At the r2SCAN ΔSCF on r2SCAN+rVV10 geometries level, an N atom (bonded to 2 C and Sn; one of 2 alike) of intact adsorbed Sn(NMe2)4 on bare, unpassivated (110) RuAl (adsorbate coverage of 1.00 per nm²) (remark: not checked against measurements; partly dissociated, with a bond stretched by over 18%; at best metastable, as a reacted form is lower) shows a core-level N 1s binding-energy shift (relative to N bonded to 2 C and Sn in gaseous Sn(NMe2)4, after adding the adsorbate-free surface's work function) of -0.91 eV, an initial-state part of the N 1s shift (relative to N bonded to 2 C and Sn in gaseous Sn(NMe2)4, after adding the adsorbate-free surface's work function) of 0.93 eV and a final-state (screening) part of the N 1s shift (relative to N bonded to 2 C and Sn in gaseous Sn(NMe2)4, after adding the adsorbate-free surface's work function) of -1.84 eV.
At the DD-RSH-CAM level, F at an interstitial site in rhombohedral BaTiO$_3$ (remark: a lower state may be missing; the guest may have taken a host atom's site; a further charge may be stable; this method missed its lab check) shows a highest stable charge of 2 e.
At the PBE0-D3(BJ)//ωB97X-D3(BJ) level, the gas-phase reaction e + AuCl(C$_2$H$_4$) → Au(C$_2$H$_4$) + Cl⁺ + 2e (remark: not checked against measurements) shows a thermochemical threshold energy at 0 K of 17.49 eV.
At the r2SCAN-D4//ωB97X-D3(BJ) level, the gas-phase reaction Ru(cyclo[CHCHCHCHN])(EtCp) + SiF(OSiH3)3 → Ru(EtCp)F + Si(OSiH3)3(cyclo[NCHCHCHCH]) (second reactant: a molecular model of a fluoride; surface modeled: silica) (remark: not checked against measurements) shows a reaction enthalpy at 298 K of 224.2 kJ/mol.
At the optB88-vdW//rev-vdW-DF2 level, C–O bond scission in cyclo[CH(O)CHCHCHCH]* to give C5H5* and O* on W(110) (remark: not checked against measurements) shows a reaction energy (each species adsorbed separately) of -1.49 eV.
At the r2SCAN-D4/SMD//B3LYP-D4 level, the aqueous oxidation of the Si-Si bond of SiH(OH)-SiH2 in the ring SiH(OH)(SiH2)4 (a cluster model of amorphous silicon) by H2O2 (with 3 extra water molecules treated explicitly, 1 mol L⁻¹ etchant, oxidation via a multistep mechanism) (remark: this method missed its lab check) shows a Gibbs energy of the reactant complex relative to the separated reactants (25 °C) of 17.8 kJ/mol, a Gibbs energy of the first transition state relative to the separated reactants (Si-O forms and 3 H transfers, 25 °C) of 54.6 kJ/mol, a Gibbs energy of the intermediate relative to the separated reactants (adduct, 25 °C) of 54.7 kJ/mol, a Gibbs energy of the second transition state relative to the separated reactants (Si-O forms, Si-Si breaks, O-O breaks and H transfer, 25 °C) of 41.6 kJ/mol and a Gibbs energy of the product complex relative to the separated reactants (25 °C) of -503.1 kJ/mol.
According to ωB97M-V/SMD//B3LYP-D4, the aqueous oxidation of the Si-Si bond of SiH(OSiH3)2-SiH3 (a cluster model of silicon's native oxide) by peracetic acid (with 3 extra water molecules treated explicitly, 1 mol L⁻¹ etchant, oxidation via a multistep mechanism) (remark: this method missed its lab check) has a Gibbs energy of the reactant complex relative to the separated reactants (25 °C) of 28.1 kJ/mol, a Gibbs energy of the first transition state relative to the separated reactants (Si-O forms and 2 H transfers, 25 °C) of 65.7 kJ/mol, a Gibbs energy of the intermediate relative to the separated reactants (adduct, 25 °C) of 64.4 kJ/mol, a Gibbs energy of the second transition state relative to the separated reactants (Si-O forms, Si-Si breaks, O-O breaks and 2 H transfers, 25 °C) of 81.4 kJ/mol and a Gibbs energy of the product complex relative to the separated reactants (25 °C) of -532.5 kJ/mol.
According to rev-vdW-DF2, the band of the O-H stretch of OH bonded to two Zn (the higher in wavenumber of 2 such; one mode per cell) on amorphous InGaZnO$_4$ surface with 6.9 OH groups per nm² (1.2 nm² per periodic cell) (remark: such values missed their lab check in r2SCAN+rVV10; one small patch, and a learned potential made the glass) has a harmonic wavenumber of 3678 cm-1.